Simulation summary

4H-silicon carbide [P6_3mc], defect pair of antisite silicon on the carbon sublattice and a vanadium-on-silicon substitution, 4H polytype, charge +1, C3v symmetry, atom: the defect's Si, with 3 Si and 1 V as neighbours; PBEsol at r²SCAN's lattice; Einstein frequency along the stiffest axis (all other atoms fixed) 454 1/cm